[r²SCAN+rVV10] Pca2_1 Hf₀.₅Zr₀.₅O₂ (101) slab in vacuum (8 cation layers), polar along c, Hf and Zr ordered in alternate layers, positive face with 3 adsorbed H₂O minus 1 H⁺, negative face with 3 adsorbed H₂O plus 1 H⁺, all per 37 Å² (remark: not checked against measurements): γ_surf (mean of both faces, relative to the crystal and free H2O at 0 K) = -0.09 J/m², E_rel w.r.t. monoclinic P21/c bulk and H₂O(g) at 0 K = 12.9 meV per cation, polymorph energy of the bulk from which the slab was cut, measured from the monoclinic (P21/c) bulk = 38.7 meV per cation, change in total energy per cell when the adsorbate-free film takes up H₂O (negative if stabilizing) = -10.553 eV
[RPBE//rev-vdW-DF2] Rh2Si (Pnma), (011) surface, outer planes as cut: Rh2/Rh2/Rh2/Rh2 at depths of 0.0/0.9/1.3/2.2 Å, axes: 5.5 × 3.9 × 7.4 Å (remark: not checked against measurements): γ_surf (at mid-range chemical potentials) = 2.60 J/m²
[HSE06 on r²SCAN+rVV10 geometries] free-standing (011) slab of nonpolar orthorhombic (Pbcn) ZrO₂ with 5 cation layers, pristine surface, indexed using lattice parameters 5.0, 5.6 and 5.2 Å (remark: not checked against measurements; the Pbcn crystal isn't quite a minimum; it may have no barrier to the lower form; only metastable): γ_surf (mean of both faces) = 1.59 J/m², total energy relative to the bulk m-phase (P21/c) = 873.4 meV per cation, magnitude of the vacuum potential step across the slab = 0.00 eV
[LDA on r²SCAN+rVV10 geometries] a free-standing (010) film of 6 cation layers cut from polar orthorhombic (Pca21) HfO2, polar axis c, with 4 H2O taken up on each face per 26 Å² cell (remark: the same calculation in r2SCAN+rVV10 missed its lab check): γ_surf (mean of both faces, relative to the crystal and free H2O at 0 K) = -1.86 J/m², ΔE_ads per H₂O vs. the bare slab (exothermic if negative) = -1.638 eV